Ag3ReBr2F6 (C2/m) by r²SCAN => nearest-neighbour bond length d(Re–F) 1.89 angstrom, nearest-neighbour bond length d(Ag–Br) 2.59 angstrom